Computed values

1. Li₂ZnF₄ in P4₁22, #91, (110)-oriented surface: r2SCAN meta-GGA ionization potential 7.61 eV
2. LiNdTiO₄ in P4/nmm, #129, (001)-oriented surface: r2SCAN meta-GGA (remark: 4f levels left out) ionization potential 4.84 eV
3. CaHf₄N₆ in C2/m, #12, (10-1)-oriented surface: r2SCAN meta-GGA ionization potential 3.92 eV
4. Ca2HgZn2Se5 in I-4m2, (001) surface: r²SCAN+rVV10 ionization potential 6.27 eV
5. Ag₂CdSnTe₄ in I-42m, #121, (001)-oriented surface: r²SCAN+rVV10 ionization potential 5.20 eV
6. Sc₃Cu₃Sb₄ in I-43d, #220, (310)-oriented surface: r2SCAN meta-GGA ionization potential 4.46 eV
7. InMoO3 in P21/m, (001) surface: r²SCAN+U+rVV10 ionization potential 6.33 eV
8. caesium pentafluorotellurate(IV) in Pnma, #62, (210)-oriented surface: r²SCAN+rVV10 ionization potential 7.45 eV
9. tetragonal barium dioxide, (001)-oriented surface: r²SCAN+rVV10 ionization potential 4.64 eV
10. ScSbS₃ in P2₁/m, #11, (001)-oriented surface: r²SCAN+D4 ionization potential 5.77 eV
11. ordered CdSe₀.₈S₀.₂ in R3m, #160, (11-20)-oriented surface: r2SCAN meta-GGA ionization potential 5.99 eV
12. Ca₂Bi₂O₅ in P2₁/m, #11, (100)-oriented surface: r2SCAN meta-GGA ionization potential 5.24 eV
13. Ag₂HgGeSe₂S₂ in C2, #5, (100)-oriented surface: r2SCAN meta-GGA ionization potential 5.24 eV
14. AcAlO3 in Pm-3m, (211) surface: r2SCAN meta-GGA ionization potential 6.16 eV
15. Ca2Zn2P3 in C2/m, (10-1) surface: r2SCAN meta-GGA ionization potential 3.57 eV
16. Al₅C₃N in P6₃mc, #186, (10-10)-oriented surface: r2SCAN meta-GGA ionization potential 4.14 eV